Q: What does r2SCAN give for Ti6WRh5 in Cmmm?
A: The DOS at EF is 0.92 per eV per atom.

Q: What does HSE06 give for Cs2TlCa2Cl7 in I4/mmm?
A: The calculated minimum direct band gap is 5.92 eV, the calculated fundamental gap including spin–orbit effects is 5.34 eV and the calculated minimum direct band gap with spin-orbit coupling is 5.34 eV.